{"compound": "Ge2ScGaTe5", "space_group": "No. 156", "method": "LDA", "density of states at the Fermi level [states/eV per atom]": 0.439}
{"compound": "Ta4C3N", "space_group": "Fmm2", "method": "PBE", "density of states at the Fermi level [states/eV per atom]": 0.618}